DFT results

At the r2SCAN level, the (010) surface of RuSbAs (Pmn21) (ending in Sb over Ru) shows a tensile surface stress averaged over directions of 1.4 N/m.

At the r2SCAN level, a (001)-oriented surface of DyNi2P2 (I4/mmm) (top layer half a plane of Dy, then P) shows a tensile surface stress averaged over directions of 1.9 N/m.

According to r2SCAN, a (130)-oriented surface of BaSr3O4 (Cmmm) (top layer half a plane of BaSr, then O) has a tensile surface stress averaged over directions of 0.6 N/m.

According to r2SCAN, the (110) surface of Pd3As (I-4) (ending in 2 Pd over PdAs) has a tensile surface stress averaged over directions of 1.5 N/m.

At the r2SCAN level, a (110)-oriented surface of SrRh2 (Fd-3m) (top layer half a plane of Rh, then SrRh) shows a tensile surface stress averaged over directions of 0.6 N/m.

At the r2SCAN level, a (100)-oriented surface of L21 Pd2ZrSn (top layer half a plane of Pd, then ZrSn) shows a tensile surface stress averaged over directions of 1.5 N/m.

According to r2SCAN, a (102)-oriented surface of Mg2AgSn (P4/mmm) (top layer Mg, then AgSn) has a tensile surface stress averaged over directions of 1.7 N/m.

At the r2SCAN level, the (0001) surface of Pt2ZnAl2 (P-3m1) (ending in Al over Pt) shows a tensile surface stress averaged over directions of 1.4 N/m.

At the r2SCAN level, a (101)-oriented surface of Na2ZnS2 (Ibam) (top layer Na, then S) shows a tensile surface stress averaged over directions of 0.2 N/m.

According to r2SCAN+rVV10, the (100) surface of rock-salt LaS (Fm-3m) (ending in LaS over LaS) has a tensile surface stress averaged over directions of 1.4 N/m.

According to r2SCAN, a (110)-oriented surface of Ba2CePtO6 (Fm-3m) (top layer 2 O, then Ba2CePtO2) has a tensile surface stress averaged over directions of -2.5 N/m.

According to r2SCAN, a (100)-oriented surface of YScIr2 (P4/mmm) (top layer half a plane of YSc, then 2 Ir) has a tensile surface stress averaged over directions of 3.8 N/m.

At the r2SCAN level, a (101)-oriented surface of BaCr2As2 (I4/mmm) (top layer As, then Cr) shows a tensile surface stress averaged over directions of 0.1 N/m.

At the r2SCAN level, a (301)-oriented surface of Ba3IrO7 (P4/mbm) (top layer 2 O, then Ba) shows a tensile surface stress averaged over directions of 0.1 N/m.

According to r2SCAN, a (010)-oriented surface of Sr2Ir(OH)8 (P21/c) (top layer H, then O) has a tensile surface stress averaged over directions of 0.6 N/m.

At the r2SCAN+rVV10 level, a (110)-oriented surface of C14H16CuN6S2 (Cmc21) (top layer H, then H (out of H2S), C, 2 H, N, HS (out of H2S) and 2 C) shows a tensile surface stress averaged over directions of -0.1 N/m.

According to r2SCAN, a (110)-oriented surface of Cs3NaPb4 (Cmcm) (top layer 2 Cs, then Pb) has a tensile surface stress averaged over directions of 0.3 N/m.

According to r2SCAN, a (001)-oriented surface of CaCo2Ga3 (Cmcm) (top layer half a plane of Co, then CaGa3) has a tensile surface stress averaged over directions of 1.1 N/m.

At the r2SCAN level, a (0001)-oriented surface of Mg5Pd2 (P63/mmc) (top layer half a plane of Mg, then 3 Mg) shows a tensile surface stress averaged over directions of 1.3 N/m.

According to r2SCAN, a (10-12)-oriented surface of CaZn2As2 (P-3m1) (top layer As, then Zn) has a tensile surface stress averaged over directions of 0.2 N/m.

At the r2SCAN level, a (100)-oriented surface of Ba3Zn4Ge4 (Immm) (top layer Ba3Zn4Ge4, then Ba3Zn4Ge4) shows a tensile surface stress averaged over directions of 0.9 N/m.

According to r2SCAN, a (111)-oriented surface of tricopper silicide (Pm-3m) (top layer Cu3Si, then Cu3Si) has a tensile surface stress averaged over directions of 3.7 N/m.

At the r2SCAN level, a (10-10)-oriented surface of Co2Al5 (P63/mmc) (top layer half a plane of Al, then Al) shows a tensile surface stress averaged over directions of 2.7 N/m.

At the r2SCAN level, a (10-10)-oriented surface of PdAuIn2 (P-3m1) (top layer In, then PdAu) shows a tensile surface stress averaged over directions of -0.5 N/m.